Calculated properties

SiO2(101) (α-cristobalite, 4.9 NH2/nm²), reaction N-H* + GaMe3 → N-GaMe2* + CH4 (first ligand exchange), 1.63 nm² surface cell by transition-state theory on HSE06-D3(BJ)//r2SCAN+rVV10 with a CCSD(T) cluster correction (remark: r2SCAN+rVV10 missed its lab check on barriers; the surface is metastable, as it has a lower form) => log10 of the rate constant of crossing the barrier in s⁻¹ (from the adsorbed state, 400 °C) 1.3